VMo3(010) [Immm], 10.9 Å film
functional: DFT (r2SCAN)
work function: 4.6 eV

ScSbSe2Te, As substituting for Te (next to 3 Sb) in a sheet, 1 in 6
functional: DFT (PBEsol)
remark: doubtful
work function: 5.0 eV

Pt4Ni5(100) [I4/mmm], 3.9 Å film
functional: hybrid DFT (HSE06)
remark: doubtful: the cells may be in different spin or electronic states, so their differences needn't come from the stated change
work function: 4.2 eV

RuRh8 [I4/mmm], (100) surface, 16.0 Å film
functional: hybrid DFT (HSE06)
work function: 4.4 eV

Ca3InGa, (001) surface slab, about 8 Å thick ({110} on the underlying tetragonal axes), with Y for the outermost Ca
functional: hybrid DFT (HSE06)
work function: 3.5 eV

Ca3Pt2In3(10-10) [P-62m], 6.4 Å film
functional: r²SCAN+SOC
work function: 3.0 eV

Ta8Zn(100) [I4/mmm], 9.6 Å film
functional: vdW-DF2
work function: 4.3 eV

La2PdAl6, (10-10) surface slab, about 10 Å thick (on the ordered crystal's own axes), with Zn for the outermost Al
functional: hybrid DFT (HSE06)
work function: 2.9 eV

Zr4Ru(110) [I4/m], 11.0 Å film
functional: DFT (r2SCAN)
work function: 3.6 eV

PdCu3(100) [I4/mmm], 5.5 Å film
functional: r²SCAN+SOC
remark: doubtful: the k-mesh, or the interpolation on it, may be too coarse
work function: 4.6 eV

U2PN2 [P-3m1], (11-20) surface, 7.5 Å film
functional: DFT (PBEsol)
work function: 3.0 eV

Mo4Cr3(100) [I4/mmm], 7.5 Å film
functional: HISS
work function: 3.8 eV

Au2Cu3 [I4/mmm], (110) surface, 8.6 Å film
functional: AM05
work function: 5.0 eV

InSn3, (0001) film, about 11 Å thick, with Al for the outermost In
functional: DFT (PBEsol)
work function: 4.2 eV

Pb4CdS5(001) [Immm], 10.3 Å film
functional: DFT (PBEsol)
work function: 4.3 eV

CaMgAuIn [C2/m], (110) surface, 8.2 Å film
functional: r²SCAN+SOC
work function: 3.9 eV